Computed values

Q: What does r2SCAN+U give for SrV6O11 [#11]?
A: The E_hull is 5 meV per atom.

Q: What does DFT-r2SCAN give for Y3Al3Si [#44]?
A: The E_hull is 87 meV per atom, the E_coh is 4.56 eV/atom, the Fermi-level density of states is 0.45 per eV per atom and the bare electronic specific heat coefficient γ is 7.49 mJ/(mol K²).

Q: What does r2SCAN+rVV10 give for Ba4NBr3 [#31]?
A: The E_hull is 37 meV per atom.

Q: What does DFT-r2SCAN give for In6Ga2Sn [#12]?
A: The E_hull is 92 meV per atom.

Q: What does DFT-r2SCAN give for Y3Co4Si4 [I-43m]?
A: The E_hull is 51 meV per atom.

Task: estimate the DFT-r2SCAN result for Na3Np2VN6 [#12].
Answer: E_hull 95 meV per atom

Q: What does DFT-r2SCAN give for NiPd9Cu2 [#123]?
A: The E_hull is 14 meV per atom.

Q: What does r2SCAN+rVV10 give for Ba6As2P [#14]?
A: The E_hull is 55 meV per atom, the Fermi-level density of states is 0.17 per eV per atom and the bare electronic specific heat coefficient γ is 3.69 mJ/(mol K²).

Task: estimate the DFT-r2SCAN result for In16Sn12Bi [#8].
Answer: E_hull 99 meV per atom

Task: estimate the DFT-r2SCAN result for Ca4C3S [#2].
Answer: E_hull 112 meV per atom, E_coh 4.94 eV/atom, Fermi-level density of states 0.03 per eV per atom, bare electronic specific heat coefficient γ 0.48 mJ/(mol K²) and theoretical density 2.35 g/cm3

Q: What does r2SCAN+rVV10 give for IrMoTe4 [#1]?
A: The E_hull is 60 meV per atom, the E_coh is 4.20 eV/atom, the theoretical density is 8.39 g/cm3 and the formation energy E_f calculated with spin–orbit coupling (SOC) is -0.250 eV/atom.

Q: What does DFT-r2SCAN give for TiCoZn2 [#11]?
A: The E_hull is 61 meV per atom.

Task: estimate the r2SCAN+rVV10 result for PuH2I3 [#2].
Answer: E_hull 50 meV per atom

Task: estimate the r2SCAN+rVV10 result for Sr6PtP2N [#14].
Answer: E_hull 83 meV per atom, E_coh 3.93 eV/atom, theoretical density 4.63 g/cm3 and formation energy E_f calculated with spin–orbit coupling (SOC) -0.950 eV/atom

Q: What does DFT-r2SCAN give for ScHfAu2Ga2 [#187]?
A: The E_hull is 20 meV per atom.

Q: What does r2SCAN+rVV10 give for Tl3CuTe2Se6 [#12]?
A: The E_hull is 61 meV per atom.

Task: estimate the DFT-r2SCAN result for V2CrZn [#123].
Answer: E_hull 75 meV per atom

Task: estimate the r2SCAN+rVV10 result for CsPbNpTe3 [#11].
Answer: E_hull 67 meV per atom

Q: What does DFT-r2SCAN give for CaIn5Ga [#123]?
A: The E_hull is 70 meV per atom.

Q: What does DFT-r2SCAN give for La2Ni3As4 [P-4m2]?
A: The E_hull is 32 meV per atom.

Task: estimate the DFT-r2SCAN result for LaCoNiAs2 [#119].
Answer: E_hull 43 meV per atom

Q: What does r2SCAN+rVV10 give for C13H9N4S3 [P-1]?
A: The E_hull is 262 meV per atom, the E_coh is 5.07 eV/atom and the theoretical density is 1.72 g/cm3.

Q: What does r2SCAN+rVV10 give for Y4RhBr5 [#12]?
A: The E_hull is 15 meV per atom, the E_coh is 4.70 eV/atom, the Fermi-level density of states is 0.17 per eV per atom, the bare electronic specific heat coefficient γ is 4.0 mJ/(mol K²) and the theoretical density is 4.86 g/cm3.

Q: What does DFT-r2SCAN give for Cr4InGaC2 [P-6m2]?
A: The E_hull is 9 meV per atom.